Calculated properties

formula & space group & system & functional & e²qQ/h (⁹¹Zr) [MHz] & electric field gradient asymmetry parameter & spin-up minus spin-down electron count in the atom's Voronoi cell [electrons] & s-projected spin magnetization within the atom's PAW sphere [electrons] & integrated d spin density inside the atomic PAW sphere [electrons] \\
\hline
monoclinic ZrO2 & P21/c & N on O's site next to N on O's site, charge +1, spin 1/2, on the O site with 3 Zr at a mean 2.09 Å and the O site with 3 Zr at a mean 2.09 Å, about C1 symmetry, nucleus: Zr with 5 O at 2.10 to 2.19 Å and 2 N at 2.11 to 2.21 Å, 2.11 Å from the atom with the most spin & hybrid DFT (HSE06) & -45.5 & 0.87 & -0.002 & -0.001 & -0.005 \\